Calculated properties

HSE06 hybrid DFT run on W₇RuY₁₆O₄₈ (No. 1) finished: calculated VBM–CBM gap = 1.77 eV
r2SCAN meta-GGA run on Au₅La₂Ge₃(130) (No. 72) finished: surface energy γ = 0.89 J m⁻²
G0W0 with the Bethe-Salpeter equation (from r2SCAN) run on Zn2SiO4 (Pbca) finished: calculated G0W0+BSE optical gap = 5.10 eV, energy of the lowest-lying direct excitonic state at the G₀W₀+BSE level = 5.10 eV, calculated exciton binding energy included in the optical gap = 0.52 eV [experimental value: Zn2SiO4 (willemite, R-3): band gap = 5.4 eV]
r2SCAN meta-GGA run on Fe₄Y₃GdO₁₂(100) (No. 6) finished: surface energy γ = 1.42 J m⁻²